GdCu4In in F-43m; r2SCAN (remark: metallic, and in good metals electrons carry most of the heat); bulk over shear modulus: 2.08; longitudinal sound speed: 4.47 km/s; transverse sound speed: 2.42 km/s; mean sound speed: 2.70 km/s; Debye temperature: 321 K; minimum lattice thermal conductivity: 0.83 W/(m K)
AuPdTiMg in F-43m; r2SCAN (remark: metallic, and in good metals electrons carry most of the heat); bulk over shear modulus: 3.18; longitudinal sound speed: 4.47 km/s; transverse sound speed: 2.10 km/s; mean sound speed: 2.37 km/s; Debye temperature: 278 K; minimum lattice thermal conductivity: 0.75 W/(m K)
NiV3P6O24 in P1; r2SCAN+U; bulk over shear modulus: 1.63; longitudinal sound speed: 6.09 km/s; transverse sound speed: 3.54 km/s; mean sound speed: 3.93 km/s; Debye temperature: 506 K; minimum lattice thermal conductivity: 1.4 W/(m K)
RuNiFeNb in Pmmm; r2SCAN (remark: metallic, and in good metals electrons carry most of the heat); bulk over shear modulus: 2.39; longitudinal sound speed: 5.95 km/s; transverse sound speed: 3.08 km/s; mean sound speed: 3.45 km/s; Debye temperature: 433 K; minimum lattice thermal conductivity: 1.2 W/(m K)
ZnPt2Fe in P4/mmm; r2SCAN (remark: metallic, and in good metals electrons carry most of the heat); bulk over shear modulus: 2.49; longitudinal sound speed: 4.58 km/s; transverse sound speed: 2.34 km/s; mean sound speed: 2.63 km/s; Debye temperature: 324 K; minimum lattice thermal conductivity: 0.89 W/(m K)
AgPtHf4 in P4/mmm; r2SCAN (remark: metallic, and in good metals electrons carry most of the heat); bulk over shear modulus: 2.35; longitudinal sound speed: 3.91 km/s; transverse sound speed: 2.04 km/s; mean sound speed: 2.28 km/s; Debye temperature: 251 K; minimum lattice thermal conductivity: 0.61 W/(m K)
NbTiO4 in Cmmm; r2SCAN+U (remark: metallic, and in good metals electrons carry most of the heat); bulk over shear modulus: 2.10; longitudinal sound speed: 8.17 km/s; transverse sound speed: 4.41 km/s; mean sound speed: 4.92 km/s; Debye temperature: 653 K; minimum lattice thermal conductivity: 1.9 W/(m K)
Sr2MnAlO5 in Ima2; r2SCAN+U; bulk over shear modulus: 2.03; longitudinal sound speed: 6.73 km/s; transverse sound speed: 3.67 km/s; mean sound speed: 4.09 km/s; Debye temperature: 517 K; minimum lattice thermal conductivity: 1.4 W/(m K)
Y3Zn7Ga4 in C2/m; r2SCAN (remark: metallic, and in good metals electrons carry most of the heat); bulk over shear modulus: 1.50; longitudinal sound speed: 4.92 km/s; transverse sound speed: 2.92 km/s; mean sound speed: 3.23 km/s; Debye temperature: 369 K; minimum lattice thermal conductivity: 0.88 W/(m K)
GaZn2Pd4Ti in P4/mmm; r2SCAN (remark: metallic, and in good metals electrons carry most of the heat); bulk over shear modulus: 4.11; longitudinal sound speed: 4.75 km/s; transverse sound speed: 2.04 km/s; mean sound speed: 2.30 km/s; Debye temperature: 281 K; minimum lattice thermal conductivity: 0.83 W/(m K)
Sn4Au3Ba2Ge in P-4m2; r2SCAN (remark: metallic, and in good metals electrons carry most of the heat); bulk over shear modulus: 3.06; longitudinal sound speed: 3.16 km/s; transverse sound speed: 1.51 km/s; mean sound speed: 1.70 km/s; Debye temperature: 169 K; minimum lattice thermal conductivity: 0.39 W/(m K)
HfP2O6F2 in P-3m1; r2SCAN+rVV10; bulk over shear modulus: 1.14; longitudinal sound speed: 4.44 km/s; transverse sound speed: 2.82 km/s; mean sound speed: 3.10 km/s; Debye temperature: 390 K; minimum lattice thermal conductivity: 1.0 W/(m K)